Computed values

Na3Tl3CaCl8 (space group R-3m, no. 166); r²SCAN+rVV10 shifted to the HSE06 gap; lowest photon energy with direct absorption coefficient α_dir ≥ 1 μm⁻¹: 4.69 eV; computed absorption onset energy minus bandgap: 0.86 eV; lowest photon energy with direct absorption coefficient α_dir ≥ 10 μm⁻¹: 4.84 eV; linear absorption coefficient (direct transitions, 589 nm): 0.00 per μm; ideal solar cell efficiency for a 0.5 μm thick absorber with direct absorption only: 0.0 %
NaAgZn2Cl6 (space group C2/c, no. 15); r²SCAN+rVV10 shifted to the HSE06 gap; lowest photon energy with direct absorption coefficient α_dir ≥ 1 μm⁻¹: 4.88 eV; computed absorption onset energy minus bandgap: 0.73 eV; lowest photon energy with direct absorption coefficient α_dir ≥ 10 μm⁻¹: 5.77 eV; linear absorption coefficient (direct transitions, 589 nm): 0.00 per μm; ideal solar cell efficiency for a 0.5 μm thick absorber with direct absorption only: 0.0 %
LiHg2Cl5 (space group P1, no. 1); r²SCAN+rVV10 shifted to the HSE06 gap; lowest photon energy with direct absorption coefficient α_dir ≥ 1 μm⁻¹: 4.10 eV; computed absorption onset energy minus bandgap: 0.39 eV; lowest photon energy with direct absorption coefficient α_dir ≥ 10 μm⁻¹: 4.52 eV; linear absorption coefficient (direct transitions, 589 nm): 0.00 per μm; ideal solar cell efficiency for a 0.5 μm thick absorber with direct absorption only: 0.0 %
CsU2O4F5 (space group Cmcm, no. 63); r²SCAN shifted to the HSE06 gap; lowest photon energy with direct absorption coefficient α_dir ≥ 1 μm⁻¹: 5.23 eV; computed absorption onset energy minus bandgap: 0.25 eV; lowest photon energy with direct absorption coefficient α_dir ≥ 10 μm⁻¹: 6.24 eV; linear absorption coefficient (direct transitions, 589 nm): 0.00 per μm; ideal solar cell efficiency for a 0.5 μm thick absorber with direct absorption only: 0.0 %